DFT results

| Compound | Symmetry | Case | Theory | Remark | Result | experiment |
|---|---|---|---|---|---|---|
| ZnMn2S4 | Fd-3m | - | DFT-PBE | - | formation energy -0.60 eV/atom | - |
| lanthanum yttrium oxide (LaYO3) | C2/m | - | DFT (LDA) | - | lattice constant a 13.23 Å; lattice constant b 3.729 Å; lattice constant c 6.555 Å; density 6.491 g/cm³; mean distance to the nearest neighbour 2.260 Å; β of the conventional cell 119.3 ° | - |
| GaAl2P2As | Imm2 | (100) surface, 11.7 Å film | DFT-PBEsol | - | mean distance to the nearest neighbour 2.359 Å; distance between the film's outermost nuclei 10.40 Å; shortest distance between two atoms 2.320 Å | - |
| ScAgCdAl | F-43m | (110) surface, 4.7 Å film | SevenNet-0 (machine-learned potential) | - | surface energy 0.93 J/m2 | - |
| orthorhombic tin monosulfide | Pnma | 2D form, 1-layer-thick film | rVV10 | - | mean distance to the nearest neighbour 2.617 Å; height between the outermost atoms 2.913 Å; lattice constant a 4.106 Å; lattice constant b 4.301 Å | - |
| infinite-layer CaCuO2 | - | neutral Va_Cu center, supercell size: 32 atoms | DFT-PBEsol | - | density of states within about 0.4 eV of the Fermi level 0.213 states/eV per atom | - |
| tungsten diselenide (WSe2) | P6_3/mmc | biaxially strained by -1.2% in the (0001) plane | PBE+D3(BJ) | - | computed widest gap near the Fermi level 0.889 eV; computed gap between filled and empty levels 0.889 eV | WSe2 (P63/mmc): band gap = 1.2 eV (n-type) |
| chalcopyrite CuAlSe2 | I-42d | - | WC | - | computed widest gap near the Fermi level 1.177 eV; computed gap between filled and empty levels 1.177 eV | band gap = 2.6 eV |
| half-Heusler MnPtSb | - | (110)-oriented surface, 11.0 Å thin film | DFT-PBEsol | doubtful: it includes the strain energy of another functional's geometry | surface energy 1.36 J/m2 | - |
| Cd2HgSeTe2 | P3m1 | - | PET-MAD-S 1.6 (machine-learned potential) | - | lowest optical phonon at the zone centre (negative if imaginary) 15.84 cm⁻¹ | - |
| Ga2AlP2Sb | P3m1 | - | DFT-PBE | - | lattice constant a 4.064 Å; lattice constant c 10.00 Å; density 4.064 g/cm³; mean distance to the nearest neighbour 2.429 Å; shortest distance between two atoms 2.374 Å | - |
| lithium oxide (Li2O) | Fm-3m | (111)-oriented surface, 5.3 Å thin film | revPBE | doubtful: it includes the strain energy of another functional's geometry | surface energy 0.42 J/m2 | - |
| TiIrO4 | Cmmm | - | PW91 | - | density of states within about 0.2 eV of the Fermi level 0.381 states/eV per atom | - |
| MgCu2 | Fd-3m | Pt_Cu center, site fraction 1/16 | DFT-PBE | - | density of states within about 0.4 eV of the Fermi level 0.371 states/eV per atom | - |
| MgGeN2 | P3m1 | (11-20) surface, 11.2 Å film | SCAN | - | electron affinity 4.03 eV | - |
| ScInN2 | P4/mmm | (110)-oriented surface, 9.1 Å thin film | PET-OMAD-S+D3(BJ) (machine-learned potential) | - | surface energy 1.60 J/m2 | - |
| LiOsO3 | R-3c | - | DFT-PBEsol | - | formation energy -1.40 eV/atom | - |
| magnesium niobate (MgNb2O6) | P-42_1m | (100)-oriented surface, 7.1 Å thin film | DFT-PBEsol | doubtful: it includes the strain energy of another functional's geometry | surface energy 1.11 J/m2 | - |
| AlGaMgO4 | Imma | - | r2SCAN+rVV10 | - | volume 9.8 Å³/atom | - |
| magnesium metasilicate (MgSiO3) | C2/m | (100)-oriented surface, 15.6 Å thin film | PBE+D3(BJ) | - | computed band gap 3.12 eV | bulk MgSiO3 (enstatite, Pbca): band gap = 8.8 eV (300 K, normal-incidence specular reflectance) |
| PdNi | P-3m1 | (10-10)-oriented surface, 6.9 Å thin film | MEAM (force field) | - | surface energy 1.28 J/m2 | - |
| HfSnPtSe6 | P3m1 | neutral Sn_Se center (site 5 of 6), supercell size: 36 atoms | PBE+D3(BJ) | doubtful: the moment doesn't fit the electron count, so bands are partly filled on this k-mesh | net spin moment of the cell 0.604 μB; largest spin moment on one atom 0.026 μB | - |
| MoFe | Cmme | (010)-oriented surface, 8.3 Å thin film | DFT-PBEsol | - | surface energy 2.77 J/m2 | - |
| ScTiN2 | P4/mmm | - | DFT-PBEsol | - | volume 10.2 Å³/atom | - |
| corundum-type indium oxide | R-3c | (0001)-oriented surface, 7.3 Å thin film | revPBE+D3(BJ) | - | ionization potential 6.63 eV | In2O3 (Ia-3): ionisation energy = 8.15 eV |
| Sc4AlN5 | C2/m | - | DFT (LDA) | - | density 4.435 g/cm³; mean distance to the nearest neighbour 2.170 Å; mean distance from Al to its 6 nearest neighbours 2.102 Å | - |
| bcc gold | - | (111)-oriented surface, 16.2 Å thin film | DFT-PBE | - | surface energy 0.89 J/m2 | Au (Fm-3m): mean surface energy = 1.35 J/m² |
| Ca3SSe2 | P-6m2 | (11-20)-oriented surface, 4.1 Å thin film | HSE06@PBE | - | computed band gap 3.51 eV | - |
| monoclinic molybdenum ditelluride | - | - | r2SCAN+D3(BJ) | - | density of states within about 0.4 eV of the Fermi level 0.306 states/eV per atom | - |
| alpha-alumina | - | (0001)-oriented surface, 6.5 Å thin film | DFT (LDA) | - | electron affinity 2.33 eV | Al2O3 (phase not stated): electron affinity = 1.35 eV |
| SrCu2Ge2 | I4/mmm | (100)-oriented surface, 4.2 Å thin film | DFT-PBEsol | - | work function 3.60 eV | - |
| HfSTe | P-6m2 | Sb_S center, site fraction 1/8 | PET-OMat-S (machine-learned potential) | doubtful: it includes the strain energy of another functional's geometry | substitution energy 1.71 eV | - |